Calculated properties

As measured, CoAsS (Pca21) has a band gap of 0.6 eV (cobaltite, 298 K). According to LDA, cobaltite (CoAsS) has a calculated band gap of 0.84 eV. According to B1WC, AsCl3 (space group R-3) (at 3 GPa) has a calculated band gap of 4.50 eV. In experiments on S3 Si1 Tl2 (P-1), the band gap is 2.6 eV. According to r2SCAN, monoclinic S3 Si1 Tl2 (space group No. 12) has a calculated band gap of 2.30 eV. According to HSE06, tetragonal Sr4 Zn1 (space group No. 139) ((100)-plane biaxial strain: +2.4%, cell clamped out of plane) has a calculated band gap of 0.00 eV. According to HSE06, monoclinic Ag1 Cu1 O3 (space group No. 5) has a calculated band gap of 1.47 eV. Measurements on Al2 S3 (α, P61) find a band gap of 4.1 eV (300 K). At the BLYP level, tetragonal Al2 S3 (space group No. 109) shows a calculated band gap of 3.37 eV. In the lab, Ag2CO3 (P21/m) shows a band gap of 2.5 eV (monoclinic). At the HSE06 level, Ag2CO3 (space group P21/m) shows a calculated band gap of 2.07 eV. According to DSH, monoclinic ordered GaSe₀.₅S₀.₅ (space group No. 8) (ε_[100] = -1%, uniaxial) (remark: doubtful: the step to a band edge, which was taken from another method's bands, may not hold here) has a calculated band gap of 2.22 eV. At the HSE06 level, Sc5HfN5 (space group C2/m) shows a calculated band gap of 0.00 eV. At the BLYP level, rhombohedral Mg2 Pb5 Se2 Te5 (space group No. 160) shows a calculated band gap of 0.60 eV. According to BEEF-vdW, tetragonal Mo1 Pd1 Ta1 Ti1 (space group No. 99) (under +1.5% shear between [100] and [001]) has a calculated band gap of 0.00 eV. According to HSE06, tetragonal ordered Mg₀.₄Hg₀.₆Te (space group No. 119) has a calculated band gap of 1.11 eV. At the PBEsol level, orthorhombic Cd4 S1 Se2 Te1 (space group No. 25) (under 2 GPa) shows a calculated band gap of 0.39 eV. At the HSE06 level, tetragonal Be1 Mg1 P4 Pb2 (space group No. 82) shows a calculated band gap of 0.93 eV. At the r2SCAN+rVV10 level, NiAlCl6 (space group C2/m) (remark: doubtful: the gap is so narrow that the bands may be crossed or inverted) shows a calculated band gap of 0.10 eV. According to HSE06+D3(BJ), C10H6Br2AgCl4N2 (space group P-1) (at 1 GPa) (remark: doubtful: the cell isn't fully relaxed) has a calculated band gap of 0.00 eV. At the LDA level, tetragonal Cu1 In2 Sb1 Se2 (space group No. 119) (in the CuIn₂AsSe₂ lattice) shows a calculated band gap of 0.00 eV. At the HLE17 level, trigonal Hf1 Se6 Zr2 (space group No. 163) (+1% (0001) biaxial strain) shows a calculated band gap of 0.74 eV. At the PBEsol+SOC level, hexagonal Cl3 Co1 Tl1 (space group No. 194) (parallel magnetic moments) shows a calculated band gap of 0.00 eV. At the vdW-DF-C09 level, monoclinic Ag1 Al2 I1 S3 (space group No. 8) shows a calculated band gap of 1.81 eV. At the SCAN+rVV10 level, monoclinic Al1 Ga1 N4 Sc2 (space group No. 6) shows a calculated band gap of 3.03 eV. According to HISS, tetragonal Rh8 V1 (space group No. 139) (under 9 GPa) has a calculated band gap of 0.00 eV. At the r2SCAN level, orthorhombic Co2 In1 Y1 (space group No. 51) shows a calculated band gap of 0.00 eV. According to HSEsol, GeSi5 (space group P3m1) has a calculated band gap of 0.82 eV.